Calculated properties

formula; case; theory; remark; core-level O 1s binding-energy shift (relative to its element's mean in the defect-free film) [eV]
amorphous phase of InGaZnO4 (3 K/ps quench); "O atom (neighbours Ga at 1.84 Å (which has 4 O), Ga at 1.85 Å (4 O), Zn at 2.06 Å (5 O); H at 2.27 Å; 2.27 Å from the defect) at an O vacancy holding one H (charge -1; as H on metal; the missing O was bonded to 3 In; nearest metals In at 1.9 Å, In at 1.9 Å, In at 2.0 Å, Zn at 2.9 Å and Ga at 3.5 Å)"; LAK ΔSCF on r2SCAN geometries; "not checked against measurements; a learned potential made the glass; metals trap two of the electrons, and in HSE06 such forms are almost never as stable as charge +1; includes a lasting rearrangement of the glass; without the cell's charged background, about 0.2 eV higher per unit of positive charge"; -0.10